Simulation summary

SnSi9 in I-4m2, +1% uniaxial strain along [001] / LAK / energy relative to the unstrained cell: 0.845 meV/atom / uniaxial stress, positive in tension: 1.310 GPa
calcite-type zinc carbonate, +0.5% (0001) biaxial strain / MACE-MPA-0 (machine-learned potential) / energy relative to the unstrained cell: 0.389 meV/atom / mean in-plane stress, positive in tension: 1.251 GPa
Zr10SiAsSb6 in P-31m, +2% [0001] uniaxial strain / SevenNet-0 (machine-learned potential) / energy relative to the unstrained cell: 1.739 meV/atom / uniaxial stress, positive in tension: 1.239 GPa
ZrSnPtSe6 in R3, +1.6% (0001) biaxial strain / rev-vdW-DF2 / energy relative to the unstrained cell: 3.517 meV/atom / mean in-plane stress, positive in tension: 1.420 GPa
TiZr2TaSe8 in C2/m, -1.5% (100) biaxial strain / PBE+D3(BJ) / energy relative to the unstrained cell: 4.496 meV/atom / mean in-plane stress, positive in tension: -2.175 GPa
InGa2Sb3 in Imm2, +1% biaxial strain in the (001) plane / PBEsol / energy relative to the unstrained cell: 1.218 meV/atom / mean in-plane stress, positive in tension: 0.676 GPa
Sc2InGaO6 in R3, -2.25% (0001) biaxial strain / PET-OMat-S (machine-learned potential) / energy relative to the unstrained cell: 12.95 meV/atom / mean in-plane stress, positive in tension: -8.074 GPa
cesium peroxide in Immm, biaxially strained by +2% in the (100) plane, cell otherwise fixed / PBEsol / energy relative to the unstrained cell: 2.756 meV/atom / mean in-plane stress, positive in tension: 0.995 GPa
C, sheet, -1.2% biaxial strain in its plane / SevenNet-0 (machine-learned potential) / energy relative to the unstrained cell: 9.439 meV/atom / mean in-plane stress, positive in tension: -4.909 N/m
Li2HfWO6 in C2, -0.8% uniaxial strain along [001] / CHGNet 0.3.0 (machine-learned potential) / energy relative to the unstrained cell: 0.173 meV/atom / uniaxial stress, positive in tension: -0.562 GPa
InGa2AlO6 in R3, +1% [0001] uniaxial strain / PBE / energy relative to the unstrained cell: 0.587 meV/atom / uniaxial stress, positive in tension: 2.368 GPa
tetraindium triselenide in Pnnm, +1.2% (001) biaxial strain / PET-OMAD-S (machine-learned potential) / energy relative to the unstrained cell: 1.150 meV/atom / mean in-plane stress, positive in tension: 0.578 GPa
Si2CO6 in C2, -1.2% uniaxial strain along [010] / MACE-MPA-0 (machine-learned potential) / energy relative to the unstrained cell: 0.678 meV/atom / uniaxial stress, positive in tension: -1.683 GPa
zirconia in P42/nmc, +1.2% (001) biaxial strain / PBEsol / energy relative to the unstrained cell: 5.338 meV/atom / mean in-plane stress, positive in tension: 6.576 GPa
ScAlN2 in P4/mmm, +1.6% biaxial strain in the (110) plane, other dimensions held / MACE-MPA-0 (machine-learned potential) / energy relative to the unstrained cell: 8.136 meV/atom / mean in-plane stress, positive in tension: 7.640 GPa
Ge5SiN8 in I-4, -4.5% (100) biaxial strain / PBEsol / energy relative to the unstrained cell: 32.93 meV/atom / mean in-plane stress, positive in tension: -9.797 GPa
In6P3As2Sb in P3m1, -1.5% (0001) biaxial strain / MACE-MPA-0+D3(BJ) (machine-learned potential) / energy relative to the unstrained cell: 4.434 meV/atom / mean in-plane stress, positive in tension: -1.704 GPa
Bi5SbSe2Te7 in P3m1, +1% (0001) biaxial strain / r²SCAN+D3(BJ) / energy relative to the unstrained cell: 1.485 meV/atom / mean in-plane stress, positive in tension: 0.711 GPa
SnGeTe2 in R-3m, +2% [11-20] uniaxial strain, lateral dimensions fixed / PET-OMat-S (machine-learned potential) / energy relative to the unstrained cell: 2.642 meV/atom / uniaxial stress, positive in tension: 1.407 GPa
α-cristobalite-like carbon dioxide in P41212, +1.5% [001] uniaxial strain / PET-OMAD-S+D3(BJ) (machine-learned potential) / energy relative to the unstrained cell: 1.010 meV/atom / uniaxial stress, positive in tension: 2.899 GPa
CdZnW2O8 in P2, -1.5% [010] uniaxial strain / LDA / energy relative to the unstrained cell: 1.096 meV/atom / uniaxial stress, positive in tension: -1.894 GPa
tellurium monoiodide, atomically thin sheet, ε_biax = -1.5% in plane / PET-MAD-S 1.6 (machine-learned potential) / energy relative to the unstrained cell: 1.404 meV/atom / mean in-plane stress, positive in tension: -0.299 N/m
palladium diselenide in Pa-3, biaxially strained by -1.5% in the (111) plane, cell otherwise fixed / MACE-MPA-0 (machine-learned potential) / energy relative to the unstrained cell: 4.655 meV/atom / mean in-plane stress, positive in tension: -2.556 GPa
cinnabar mercury telluride, -1.5% [1-100] uniaxial strain / PBEsol / energy relative to the unstrained cell: 0.731 meV/atom / uniaxial stress, positive in tension: -0.512 GPa